Calculated properties

Compound  Space group  System  Functional  Remark  Surface energy [J/m²]
ordered Hg0.5Zn0.5S  P3m1, trigonal  (11-20)-oriented surface, thickness t = 6.0 Å  PET-OMat-S (machine-learned potential)  -  0.21
Ta2O5  Pmmn  (010) surface, 6.6 Å film  DFT (LDA)  doubtful: it includes the strain energy of another functional's geometry  1.09
ordered Ta0.5Nb0.5N  Imm2, orthorhombic  (100)-oriented surface, thickness t = 7.4 Å  rev-vdW-DF2  doubtful: it includes the strain energy of another functional's geometry  3.37
SnGeSb2Te5  Cm, monoclinic  (010)-oriented surface, thickness t = 6.1 Å  DFT (r2SCAN)  doubtful: it includes the strain energy of another functional's geometry  0.12
cubic thallium monoiodide  -  (110)-oriented surface, thickness t = 8.9 Å  DFT (LDA)  doubtful: it includes the strain energy of another functional's geometry  0.21
hafnium tin oxide (HfSnO4)  Cmmm, orthorhombic  (100)-oriented surface, thickness t = 10.1 Å  DFT (PBEsol)  doubtful: it includes the strain energy of another functional's geometry  1.13
Mg-Pb compound MgPb2  P-6m2, hexagonal  (11-20)-oriented surface, thickness t = 5.2 Å  PET-OMAD-S (machine-learned potential)  -  0.41
Ca-Bi compound Ca2Bi  I4/mmm, tetragonal  (001)-oriented surface, thickness t = 8.5 Å  PET-OMat-S (machine-learned potential)  -  0.41
Al2NP  R3m, rhombohedral  (11-20)-oriented surface, thickness t = 8.6 Å  MACE-MPA-0 (machine-learned potential)  -  0.62
rock-salt SnTe  Fm-3m  (001) surface, 12.8 Å film  DFT (PBE)  -  0.13
GaAlB2N4  Cm  (010) surface, 5.7 Å film  DFT (PBE)  doubtful: it includes the strain energy of another functional's geometry  1.07
manganese nickel telluride (MnNiTe2)  R-3m, rhombohedral  (11-20)-oriented surface, thickness t = 5.7 Å  PET-OMat-S (machine-learned potential)  -  0.47
AgCuAl2  P4mm  (110) surface, 4.0 Å film  DFT (PBEsol)  doubtful: it includes the strain energy of another functional's geometry  1.20
InAlN2  Pmc21  (010) surface, 17.3 Å film  DFT (PBEsol)  -  1.63
cubic zirconium oxide sulfide  -  (001)-oriented surface, thickness t = 11.4 Å  DFT (LDA)  doubtful: it includes the strain energy of another functional's geometry  1.71
ordered W0.5Mo0.5Si2  I4_1/amd, tetragonal  (001)-oriented surface, thickness t = 15.6 Å  DFT (r2SCAN)  doubtful: it includes the strain energy of another functional's geometry  2.59